Simulation summary

We ran MACE-MPA-0 (machine-learned potential) on MoCo3Si5 (No. 156) and found that its elastic constant C44 is 62.53 GPa, its Poisson's ratio (Voigt–Reuss–Hill average) is 0.335, its polycrystalline longitudinal sound velocity is 6.962 km/s, its isotropic aggregate VS is 3.466 km/s and its Debye temperature (elastic) is 485.7 K.

When HfZrPd4In2 (11-20) (No. 187) (4.5 Å film) is calculated with HSE06, the theoretical bandgap is 0.0 eV.

When Ge incorporated on the Si sublattice (Ge_Si) in SrSiO3 (No. 33) (1 in 8) is calculated with PBEsol, the ΔE_sub is 3.6 eV.

When the (100) surface of Sn2HgS3 (I4/mmm) (3.9 Å film) is calculated with r²SCAN, the VBM depth below vacuum is 5.7 eV.

When the neutral Cu interstitial (Cu_i) in LiBH4 (No. 40) (48-atom cell) is calculated with LDA (remark: doubtful), the net magnetic moment of the simulation cell (spin only) is 0.924 μ_B.

We ran PBEsol on Ag3Au3Sn4Sb4 (No. 2) and found that its electronic density of states near the Fermi level (within about 0.4 eV) is 0.413 states/eV per atom.

When VMo11 (001) (No. 71) (6.6 Å film) is calculated with PBEsol, the electronic density of states near the Fermi level (within about 0.2 eV) is 0.935 states/eV per atom.

When Mg incorporated on the Sc sublattice (Mg_Sc) (14-fold site) in Sc3VRu4 (No. 123) (1 in 12) is calculated with PET-OMAD-S (machine-learned potential), the ΔE_sub is 1.3 eV.